- Hf16C15 in R-3m: r2SCAN shear modulus G 185 GPa, E 439 GPa
- orthorhombic ZnAl₃SnAs₅ in C222: r2SCAN shear modulus G 40 GPa, E 100 GPa
- tetragonal Co₈Mn₇CrS₁₆ in P4̄: r2SCAN shear modulus G 23 GPa, E 61 GPa
- LaIr2 in Fd-3m: r2SCAN shear modulus G 68 GPa, E 182 GPa